DFT results

Formula, System, Functional, Remark, Stable charge with the Fermi level at the VBM of 4H-SiC [e], Stable charge with the Fermi level at the CBM of 4H-SiC [e]
Si-for-C substitution in the near-interface region of the SiO2/4H-SiC(1-100) stack, "in 4H-SiC, 1.9 Å from interface 1, site coordinated by 4 Si", DFT (r2SCAN), one site in one model; shallow levels aren't counted, 1, 0.00